Calculated properties

r2SCAN predicts that an In atom (bonded to 6 O; to 5 O without the defect; 3.03 Å from the defect) at interstitial H (charge +1; as a hydroxyl; nearest metals Ga at 2.5 Å, In at 2.8 Å, In at 2.9 Å, In at 3.0 Å and In at 3.0 Å) in reduced-density amorphous InGaZnO4 (ρ = 4.75 g cm⁻³) (remark: such values missed their lab check, which had only other elements; a learned potential made the glass; includes a lasting rearrangement of the glass) has a ¹¹⁵In quadrupolar coupling constant C_Q of 278 MHz and a quadrupolar asymmetry of 0.39.